First-principles data

Task: estimate the r²SCAN+rVV10 result for Ga2Ca3P4 (space group C2/c, monoclinic).
Answer: G 38 GPa and Young's modulus 95 GPa

Q: What does r2SCAN meta-GGA give for AgAu5 (space group Cm)?
A: The G is 25 GPa and the Young's modulus is 71 GPa.

Task: estimate the r²SCAN+rVV10 result for MoW11O36 (space group P1, triclinic).
Answer: G 55 GPa and Young's modulus 121 GPa

Task: estimate the r2SCAN meta-GGA result for VTe7S8O32 (space group P1, triclinic).
Answer: G 24 GPa and Young's modulus 57 GPa

Q: What does r²SCAN+rVV10 give for HgPt2S3 (space group R-3m)?
A: The G is 11 GPa and the Young's modulus is 30 GPa.

Task: estimate the r2SCAN meta-GGA result for Ti2CdN (space group P63/mmc).
Answer: G 92 GPa and Young's modulus 227 GPa

Q: What does r2SCAN meta-GGA give for Al3CdSr (space group I-4m2, tetragonal)?
A: The G is 41 GPa and the Young's modulus is 99 GPa.

Task: estimate the r2SCAN meta-GGA result for Nb8Lu7SrC16 (space group P-1, triclinic).
Answer: G 154 GPa and Young's modulus 369 GPa

Task: estimate the r2SCAN meta-GGA result for Ag2SrGeS4 (space group I222, orthorhombic).
Answer: G 18 GPa and Young's modulus 49 GPa

Task: estimate the r²SCAN+rVV10 result for ZnAg2GeTeS3 (space group P1, triclinic).
Answer: G 18 GPa and Young's modulus 47 GPa

Q: What does r2SCAN meta-GGA give for WV4Ti (space group F-43m, cubic)?
A: The G is 34 GPa and the Young's modulus is 98 GPa.

Task: estimate the r2SCAN meta-GGA result for VB3 (space group C2/m, monoclinic).
Answer: G 252 GPa and Young's modulus 580 GPa

Task: estimate the r2SCAN meta-GGA result for Mn3Mo3B8 (space group Pmm2, orthorhombic).
Answer: G 197 GPa and Young's modulus 475 GPa

Task: estimate the r2SCAN meta-GGA result for Ir7Fe5 (space group Cmmm, orthorhombic).
Answer: G 135 GPa and Young's modulus 345 GPa

Q: What does r²SCAN+rVV10 give for mercury(II) hydroxide fluoride (space group P212121, orthorhombic)?
A: The G is 13 GPa and the Young's modulus is 35 GPa.

Q: What does r2SCAN meta-GGA give for PtSr2N2 (space group I4/mmm, tetragonal)?
A: The G is 43 GPa and the Young's modulus is 109 GPa.